| compound | case | theory | result |
|---|---|---|---|
| gaseous InCl3(py) | py: pyridine | PBE0-D3(BJ) | permanent dipole moment 8.59 D; E(HOMO) -8.45 eV; theoretical HOMO–LUMO gap 5.97 eV; ZPE 248.4 kJ mol⁻¹; entropy at 298 K and standard pressure 466 J/(mol K); harmonic vibrational frequency of the most intense IR band 367 cm^-1 |
| gaseous RhCp(CO)(NMe3) | - | PBE0-D3(BJ) | permanent dipole moment 4.24 D; E(HOMO) -4.75 eV; theoretical HOMO–LUMO gap 4.27 eV; ZPE 567.4 kJ mol⁻¹; entropy at 298 K and standard pressure 472 J/(mol K); harmonic vibrational frequency of the most intense IR band 2028 cm^-1 |
| gaseous ZnCl2 | from the crystal with space group P42/nmc, 2 formula units per primitive cell | rev-vdW-DF2 | total dipole moment 0.01 D; lowest harmonic vibrational wavenumber 107 cm^-1 |
| gaseous Mo(OEt)5 | - | PBE0-D3(BJ) | permanent dipole moment 1.31 D; E(HOMO) -5.50 eV; theoretical HOMO–LUMO gap 3.50 eV; ZPE 925.9 kJ mol⁻¹; entropy at 298 K and standard pressure 672 J/(mol K); harmonic vibrational frequency of the most intense IR band 1092 cm^-1 |
| isolated neutral Tc–Rh atom pair | lowest electronic state found, positive when Rh carries the partial positive charge | scalar-relativistic r2SCAN | μ at 0.3 Å separation -0.07 D; μ at 0.35 Å separation 0.60 D; μ at 0.4 Å separation -0.51 D; μ at 0.45 Å separation -0.97 D; μ at 0.5 Å separation -1.51 D; μ at 0.6 Å separation 0.50 D |
| isolated neutral As–Ag atom pair | lowest electronic state found, positive when Ag carries the partial positive charge | scalar-relativistic r2SCAN | μ at 1.4 Å separation 0.54 D; μ at 1.5 Å separation 0.97 D; μ at 1.6 Å separation 1.34 D; μ at 1.8 Å separation 1.90 D; μ at 2 Å separation 2.24 D; μ at 2.2 Å separation 2.41 D |
| gaseous TaF5(PH3) | - | PBE0-D3(BJ) | permanent dipole moment 4.28 D; E(HOMO) -9.59 eV; theoretical HOMO–LUMO gap 7.77 eV; ZPE 99.3 kJ mol⁻¹; entropy at 298 K and standard pressure 440 J/(mol K); harmonic vibrational frequency of the most intense IR band 645 cm^-1 |
| isolated neutral Ta–W atom pair | lowest electronic state found, positive when W carries the partial positive charge | scalar-relativistic r2SCAN | μ at 1.6 Å separation -0.69 D; μ at 1.8 Å separation -0.49 D; μ at 2 Å separation -0.59 D |
| gaseous [Lu(NEt2)3]2 | - | PBE0-D3(BJ) | permanent dipole moment 0.85 D; E(HOMO) -5.26 eV; theoretical HOMO–LUMO gap 4.95 eV; ZPE 2176.4 kJ mol⁻¹; entropy at 298 K and standard pressure 1119 J/(mol K); harmonic vibrational frequency of the most intense IR band 2924 cm^-1 |
| isolated neutral Nb–Au atom pair | lowest electronic state found, positive when Au carries the partial positive charge | scalar-relativistic r2SCAN | μ at 0.35 Å separation -2.38 D; μ at 0.4 Å separation -5.90 D; μ at 0.45 Å separation -1.77 D; μ at 0.5 Å separation -2.40 D; μ at 0.6 Å separation -4.03 D; μ at 0.7 Å separation -5.61 D |
| gaseous BMe2(nPr) | - | PBE0-D3(BJ) | permanent dipole moment 0.07 D; E(HOMO) -8.09 eV; theoretical HOMO–LUMO gap 7.87 eV; ZPE 446.7 kJ mol⁻¹; entropy at 298 K and standard pressure 389 J/(mol K); harmonic vibrational frequency of the most intense IR band 1328 cm^-1 |
| gaseous Ti(SiCl3)Cl3 | - | PBE0-D3(BJ) | permanent dipole moment 1.59 D; E(HOMO) -8.20 eV; theoretical HOMO–LUMO gap 4.45 eV; ZPE 27.4 kJ mol⁻¹; entropy at 298 K and standard pressure 472 J/(mol K); harmonic vibrational frequency of the most intense IR band 580 cm^-1 |
| gaseous W(OOSi(OSiH3)3)F5 | - | ωB97X-D3(BJ) | permanent dipole moment 2.94 D |
| gaseous NbCl3 | - | PBE0-D3(BJ) | permanent dipole moment 0.95 D; E(HOMO) -6.39 eV; theoretical HOMO–LUMO gap 2.85 eV; ZPE 8.4 kJ mol⁻¹; entropy at 298 K and standard pressure 355 J/(mol K); harmonic vibrational frequency of the most intense IR band 381 cm^-1 |
| gaseous Al(C2H5)2Cp | - | PBE0-D3(BJ) | permanent electric dipole moment 0.74 D; HOMO energy (E$_{HOMO}$) -6.02 eV; theoretical HOMO-LUMO gap 5.67 eV; zero-point energy 560.2 kJ mol⁻¹; entropy S°(T) at T = 298 K 462 J/(mol K) |
| an isolated pair of neutral S and Ag atoms | lowest electronic state found, positive if the Ag end is positive | scalar-relativistic r2SCAN | μ at 0.25 Å separation -0.97 D; μ at 0.3 Å separation 0.10 D; μ at 0.35 Å separation -1.52 D; μ at 0.4 Å separation -2.10 D; μ at 0.45 Å separation -1.77 D; μ at 0.5 Å separation -1.10 D |